Calculated properties

r2SCAN+rVV10 run on free-standing HfO2 slab (parent phase: monoclinic P21/c, orientation: (001), cation layers: 6), 2 × 1 lateral supercell, no passivation, La_Hf ×2 and V_O ×1 per 53 Å² cell, dopants in the outermost cation plane (remark: not checked against measurements; includes a lasting rearrangement of the host) finished: mean bond-vector displacement upon doping in cation plane 1 from the face nearest the dopants = 0.86 Å, mean bond-vector displacement upon doping in cation plane 2 from the face nearest the dopants = 0.20 Å, mean bond-vector displacement upon doping in cation plane 3 from the face nearest the dopants = 0.08 Å, mean bond-vector displacement upon doping in cation plane 4 from the face nearest the dopants = 0.04 Å, mean bond-vector displacement upon doping in cation plane 5 from the face nearest the dopants = 0.02 Å, mean bond-vector displacement upon doping in cation plane 6 from the face nearest the dopants = 0.01 Å